First-principles data

tetragonal La₂Ir₃PtSn₄ [P-4m2], neutral lanthanum vacancy defect (VLa), 30-atom host supercell
functional: GGA-PBEsol
density of electronic states g(E) within roughly 0.4 eV on either side of the Fermi level: 0.660 states/eV per atom

orthorhombic Zn₇S₃Te₄ [Imm2]
functional: MACE-MPA-0 (machine-learned potential)
ΔHf: -0.58 eV/atom

monoclinic Zr₁₀NiSnSb₄ [C2], neutral antisite tin on the zirconium sublattice (SnZr) (6-fold site), 32-atom host supercell
functional: r²SCAN-L
density of electronic states g(E) within roughly 0.4 eV on either side of the Fermi level: 0.851 states/eV per atom

monoclinic ordered Ge₀.₈₇₅Si₀.₁₂₅ [Pm], phosphorus dopant on a germanium site (PGe) (site 7 of 7), sublattice concentration 1/28
functional: r²SCAN+rVV10
substitution energy: 0.53 eV

bixbyite indium(III) oxide, platinum dopant on an indium site (PtIn) (site 1 of 2), sublattice concentration 1/16
functional: HSE
calculated largest energy gap near the Fermi level: 2.026 eV
calculated gap between the highest occupied and lowest unoccupied levels: 0.000 eV
lab value: undoped In2O3 (Ia-3): band gap = 2.8 eV (indirect)

hexagonal TiTaMo₂Co₁₂ [P-6m2], neutral antisite titanium on the molybdenum sublattice (TiMo), 48-atom host supercell
functional: r²SCAN+SOC
density of electronic states g(E) within roughly 0.4 eV on either side of the Fermi level: 0.882 states/eV per atom

tetragonal CoPdNi₂ [P4/mmm]
functional: HSE
density of electronic states g(E) within roughly 0.2 eV on either side of the Fermi level: 0.494 states/eV per atom
degree of spin polarisation around EF: -54.10 %
maximum spin magnetic moment on a single atom: 2.247 Bohr magnetons

tetragonal TiAuAl [I4mm], indium dopant on an aluminum site (InAl), sublattice concentration 1/9
functional: r²SCAN
lattice constant a: 2.959 Å
unit-cell edge length c: 11.27 Å
avg. dopant–NN distance (12 neighbors): 2.884 Å
change in average atomic volume: 1.656 %

cubic ScMnRh₂(110) surface [Fm-3m], 8.7 Å thin film
functional: SevenNet-l3i5 (machine-learned potential)
surface energy γ: 1.50 J m-2

Pb4Sn4S4Te3Se [Cm]
functional: r²SCAN
effective mass of electrons: 0.17 m₀

Mg2Hf2Pt3 [R3m], neutral Pt vacancy (site 1 of 3), 28-atom cell, from the pure elements
functional: rev-vdW-DF2
remark: doubtful: it includes the strain energy of another functional's geometry
formation energy: 3.85 eV

LiSr4B3N6 [Im-3m]
functional: GGA-PBEsol
effective mass of electrons: 0.37 m₀